Simulation summary

Task: estimate the hybrid DFT (HSE06) result for Cu substituting for Zn in MgCd2Zn2O5 (I-4m2) (1 in 10).
Answer: computed maximum bandgap in the neighbourhood of the Fermi energy 1.814 eV, computed energy gap between occupied and unoccupied states 1.814 eV, net spin magnetization integrated over the cell 1 μB and maximum spin magnetic moment on a single atom 0.772 μB

Q: What does r2SCAN+D4 give for a neutral Sb vacancy (site 1 of 4) in a sheet of Sb4Se3Te3 (20-atom cell)?
A: The computed maximum bandgap in the neighbourhood of the Fermi energy is 0.524 eV and the computed energy gap between occupied and unoccupied states is 0.000 eV.

Task: estimate the DD-PBE0 result for MgC2 (P42/mnm).
Answer: computed maximum bandgap in the neighbourhood of the Fermi energy 4.581 eV and computed energy gap between occupied and unoccupied states 4.581 eV

Task: estimate the hybrid DFT (HSE06) result for an Ag dopant on an Al site in AlN (1-in-36 replacement) (remark: doubtful: the run may have ended in a false, metastable or unconverged electronic or spin state).
Answer: computed maximum bandgap in the neighbourhood of the Fermi energy 3.366 eV and computed energy gap between occupied and unoccupied states 0.000 eV
As measured, undoped AlN (wurtzite, P63mc) has a band gap of 6.28 eV (300 K).